{"compound": "VNbTa₃", "space_group": "C2/m, No. 12", "method": "SCAN", "density of states within about 0.4 eV of the Fermi energy [states/eV per atom]": 1.378}
{"compound": "InZr₄C₂S", "space_group": "P-6m2, No. 187", "method": "vdW-DF-C09", "density of states within about 0.4 eV of the Fermi energy [states/eV per atom]": 0.276}
{"compound": "Fe4Co5Ni7", "space_group": "P2/m", "system": "Cr substituting for Fe (site 4 of 4), 1 in 8", "method": "r²SCAN", "density of states within about 0.4 eV of the Fermi energy [states/eV per atom]": 0.717, "near-E_F spin polarization [%]": -44.50, "highest spin magnetic moment among all atomic sites [μB]": 3.119}
{"compound": "Sc₈Se", "space_group": "P-62m, No. 189", "method": "HSE06", "density of states within about 0.4 eV of the Fermi energy [states/eV per atom]": 0.729}
{"compound": "AlMo₄Nb₂Ti", "space_group": "R-3m, No. 166", "method": "MS1", "density of states within about 0.4 eV of the Fermi energy [states/eV per atom]": 0.942}
{"compound": "SnAu₅", "space_group": "R32, No. 155", "method": "TASK", "density of states within about 0.4 eV of the Fermi energy [states/eV per atom]": 0.253}
{"compound": "ZnCuPt₂", "space_group": "P4/mmm, No. 123", "system": "Cd-for-Zn substitution, on 1 of 8 sublattice sites", "method": "OFR2", "remark": "doubtful: the average over energy may be far from the value at the Fermi level itself, and can even change the other way", "density of states within about 0.4 eV of the Fermi energy [states/eV per atom]": 0.560}
{"compound": "ZrHfAsP", "space_group": "P-3m1, No. 164", "method": "GGA-PBEsol", "density of states within about 0.4 eV of the Fermi energy [states/eV per atom]": 0.257}